First-principles data

ZrTaNb4N6 (P3m1) / PET-OMat-S (machine-learned potential) / formation energy -1.1 eV per atom
Sb3Se2S (P-3m1) / PET-MAD-S 1.6 (machine-learned potential) / formation energy 0.1 eV per atom
Sr2NbTiO6 (I4/m) / SevenNet-l3i5 (machine-learned potential) / formation energy -3.0 eV per atom
Sr2HfSnO6 (Fm-3m) / MACE-MPA-0+D3(BJ) (machine-learned potential) / formation energy -3.1 eV per atom
Ag2GaAlTe4 (I-4) / BLYP (remark: doubtful: it includes the strain energy of another functional's geometry) / formation energy -0.3 eV per atom
PtGe2 (Cmce) / r2SCAN / formation energy -0.2 eV per atom
NbSe2F (P4/mmm) / SevenNet-l3i5 (machine-learned potential) / formation energy -1.1 eV per atom
HfV3O8 (C222) / LAK (remark: doubtful: it includes the strain energy of another functional's geometry) / formation energy -2.9 eV per atom